Crystal & Space group & Theory & Result \\
\hline
RuMn3Y2Ge4 & P-4m2, tetragonal & DFT (r2SCAN) & maximum local magnetic moment 3.55 Bohr magnetons; magnetization 0.20 T; absolute spin polarisation at the Fermi level 15 %; energy advantage of parallel spin alignment over the best alternative arrangement -96 meV per magnetic atom \\
K2CuF4 & I4/mmm & r2SCAN+rVV10 & computed bandgap 0.00 eV \\
PrFeCo3Si4 & I4/mmm & DFT (r2SCAN) & bulk modulus B_0 168 GPa \\
Ag3Sb & I-43m, cubic & DFT (r2SCAN) & magnetization M 0.00 μ_B/atom \\
Al2Cs2Sb2O7 & P-3m1, trigonal & DFT (r2SCAN) & shear modulus of elasticity 24 GPa; elastic modulus (E) 62 GPa \\
Tl2Co3O8 & R-3m & PBEsol+Gutzwiller & Gutzwiller mass enhancement m*/m 1.23; Sommerfeld coefficient γ per formula unit in the Gutzwiller approximation 30.7 mJ/(mol K²); Gutzwiller rms local moment √⟨m_z²⟩ at the most magnetic site 1.20 Bohr magnetons \\
SnPtBr6 & R-3, rhombohedral & hybrid DFT (HSE06) & computed bandgap 1.19 eV \\
WCsCl4 & Cmcm, orthorhombic & r2SCAN+U+rVV10 & computed bandgap 2.54 eV \\